First-principles data

Compound & Space group & System & Functional & Remark & Result & experiment \\
\hline
ScNb2Al4 & I4/mmm & - & WC & - & D(E) averaged from about 0.2 eV below to about 0.2 eV above E$_{F}$ 0.475 states/eV per atom & - \\
BeTe & F-43m & +6.75% shear strain between [110] and [001] & MGGAC & - & calculated minimum vertical band gap 3.921 eV & unstrained BeTe (F-43m): smallest direct gap = 4.1 eV (298 K) \\
orthorhombic PbGe$_{3}$ & Cmcm & - & PET-MAD-S 1.6 (machine-learned potential) & metallic, and in good metals electrons carry most of the heat; the lattice part leaves out scattering by electrons, so may be too high & lowest zone-center optical phonon frequency (negative if imaginary) 33.85 cm^-1; directionally averaged lattice thermal conductivity κ$_{L}$ at 300 K 13.05 W/(m K); κ$_{l}$,avg (300 K, no isotope scattering) 13.42 W/(m K) & - \\
tetragonal ScRbF$_{2}$Br$_{2}$ & P4/mmm & - & r2SCAN+D3(BJ) & - & static dielectric constant 7 & - \\
cubic CrBa$_{2}$SbO$_{6}$ & Fm$\bar{3}$m & under biaxial strain of +0.75% in the (111) plane & PET-OMat-S (machine-learned potential) & - & lowest zone-center optical phonon frequency (negative if imaginary) 116.9 cm^-1 & - \\
Ti2CoAl3 & P4/mmm & on the lattice of Mn2CoAl3 & WC & - & D(E) averaged from about 0.2 eV below to about 0.2 eV above E$_{F}$ 0.745 states/eV per atom & - \\
Pb4MgSe5 & R-3m & - & DFT (PBEsol) & - & CBM effective mass 0.21 m0 & - \\
tetragonal NiZrTi & I4mm & - & r2SCAN+rVV10 & - & V/N 16 Å^3/atom & - \\
tetragonal Ru$_{3}$Ta$_{2}$Y & P4/mmm & - & HISS & - & V/N 17 Å^3/atom & - \\
Sc2InGaN4 & P2/m & - & DFT (PBEsol) & - & lowest zone-center optical phonon frequency (negative if imaginary) 91.35 cm^-1 & - \\
NiAuIn & F-43m & - & r2SCAN meta-GGA & - & length of lattice vector a 6.007 Å; ρ 11.35 g/cc; mean NN distance 2.601 Å & - \\
rhombohedral CdPb$_{4}$STe$_{4}$ & R3m & - & DFT (PBEsol) & - & lowest zone-center optical phonon frequency (negative if imaginary) 33.17 cm^-1 & - \\
double perovskite NbLa$_{2}$LiO$_{6}$ & - & shear strain of +4.5% between the [001] and [010] directions & WC & - & elastic strain energy 5.393 meV per atom; shear stress τ 3.039 GPa & - \\
cubic TaCrSrBaO$_{6}$ & F$\bar{4}$3m & - & DFT (PBEsol) & not the ground state & lowest zone-center optical phonon frequency (negative if imaginary) 75.01 cm^-1 & - \\
SrWO4 & P2/c & - & DFT (PBEsol) & - & V/N 14 Å^3/atom & - \\
La4YLiS8 & I-4 & - & DFT (PBEsol) & - & elastic stiffness c33 129.8 GPa; elastic stiffness c44 30.88 GPa; Γ-point frequency of the computational cell's topmost phonon branch 295.3 cm^-1; isotropic Poisson ratio (VRH) 0.287; longitudinal sound velocity v$_{l}$ (polycrystalline) 4.953 km s⁻¹; polycrystalline shear wave velocity 2.707 km s⁻¹ & - \\